First-principles data

- K1 Mo3 O8 in C2/c, no. 15: r2SCAN+U spin-spiral stabilization energy relative to the most stable collinear configuration 0.4 meV per magnetic atom
- TiTa2O6 in C2/m: r2SCAN+U spin-spiral stabilization energy relative to the most stable collinear configuration 0.0 meV per magnetic atom, fractional lowering of the spin-twist energy by competing exchange 20 %, deviation from collinearity of the nearest mutually rotated spins in the spin spiral 0.00 deg, twist rate of the spin spiral 0 ° per nm
- Co1 Ir4 Mn3 in P6_3/mmc, no. 194: r2SCAN spin-spiral stabilization energy relative to the most stable collinear configuration 0.0 meV per magnetic atom, twist rate of the spin spiral 0 ° per nm, deviation from collinearity of the nearest mutually rotated spins in the spin spiral 0.00 deg
- BiIr2O6 in P-31m: r2SCAN spin-spiral stabilization energy relative to the most stable collinear configuration 0.0 meV per magnetic atom, fractional lowering of the spin-twist energy by competing exchange 0.00 %, deviation from collinearity of the nearest mutually rotated spins in the spin spiral 0.00 deg, twist rate of the spin spiral 0 ° per nm
- Fe1 In1 O3 in R3m, no. 160: r2SCAN+U spin-spiral stabilization energy relative to the most stable collinear configuration 12.9 meV per magnetic atom, twist rate of the spin spiral 358 ° per nm, spin-spiral period length 2π/q 10 angstrom, deviation from collinearity of the nearest mutually rotated spins in the spin spiral 61 deg
- Ga1 Mn1 Ni1 in I4mm, no. 107: r2SCAN spin-spiral stabilization energy relative to the most stable collinear configuration 0.0 meV per magnetic atom, twist rate of the spin spiral 0 ° per nm, deviation from collinearity of the nearest mutually rotated spins in the spin spiral 0.00 deg, fractional lowering of the spin-twist energy by competing exchange 25 %
- Al1 B1 Mn1 in C2/m, no. 12: r2SCAN spin-spiral stabilization energy relative to the most stable collinear configuration 0.0 meV per magnetic atom, fractional lowering of the spin-twist energy by competing exchange 20 %, deviation from collinearity of the nearest mutually rotated spins in the spin spiral 0.00 deg, twist rate of the spin spiral 0 ° per nm
- Mg7 O12 V5 in Cm, no. 8: r2SCAN+U spin-spiral stabilization energy relative to the most stable collinear configuration 3.7 meV per magnetic atom, twist rate of the spin spiral 354 ° per nm, spin-spiral period length 2π/q 10 angstrom, deviation from collinearity of the nearest mutually rotated spins in the spin spiral 80 deg
- Ca4 Ni1 O5 in Pmma, no. 51: r2SCAN+U spin-spiral stabilization energy relative to the most stable collinear configuration 0.7 meV per magnetic atom, deviation from collinearity of the nearest mutually rotated spins in the spin spiral 76 deg
- Ca2 Cd1 Mg3 Ni1 S7 in P1, no. 1: r2SCAN spin-spiral stabilization energy relative to the most stable collinear configuration 0.0 meV per magnetic atom, fractional lowering of the spin-twist energy by competing exchange 15 %, deviation from collinearity of the nearest mutually rotated spins in the spin spiral 0.00 deg, twist rate of the spin spiral 0 ° per nm
- Co1 Mn1 Pt1 in P-3m1, no. 164: r2SCAN spin-spiral stabilization energy relative to the most stable collinear configuration 0.0 meV per magnetic atom, twist rate of the spin spiral 0 ° per nm, deviation from collinearity of the nearest mutually rotated spins in the spin spiral 0.00 deg, fractional lowering of the spin-twist energy by competing exchange 35 %
- Mg4 O5 V1 in C2/c, no. 15: r2SCAN+U spin-spiral stabilization energy relative to the most stable collinear configuration 0.0 meV per magnetic atom, deviation from collinearity of the nearest mutually rotated spins in the spin spiral 0.00 deg, twist rate of the spin spiral 0 ° per nm